According to SevenNet-0 (machine-learned potential), VWSi4 (space group C2/m) (+2% uniaxial strain along [010]) has a strain-induced change in total energy of 2.645 meV per atom and a σ (uniaxial, tension positive) of 3.158 GPa. According to GGA-PBE, PbTi2HfO6 (space group R32) has a unit-cell edge length a of 5.630 Å, a length of lattice vector c of 13.22 Å, a calculated density of 7.928 g/cm³ and a mean distance to the closest neighbouring atom of 2.035 Å. According to GGA-PBE, NbMoSSe3 (space group P3m1) (-1% [1-100] uniaxial strain) has a theoretical bandgap of 0.00 eV. At the HSE06@PBE level, a sheet of InSbSeTe2 (remark: doubtful) shows an ionization potential of 5.19 eV.